Task: estimate the r2SCAN result for an added oxygen atom in amorphous Cu50Ta50 (model-averaged, top saddle of the lowest-energy percolating diffusion path) (remark: a learned potential made the glass).
Answer: distance from O to the nearest host atom 1.97 Å and CN(O) 4.3